{"compound": "Cl at the asymmetric 35.4° grain boundary (1 -4 1)/(-11 -4 5) (Σ27) in L12 Al3Sc", "system": "lowest arrangement found, 1.88 solute atoms per nm²", "method": "r2SCAN", "remark": "not checked against measurements; the solute changed the boundary's structure; a lower structure may exist", "mean energy of segregation per solute atom from its most stable position in bulk Al3Sc (negative if exothermic) [eV]": -4.73}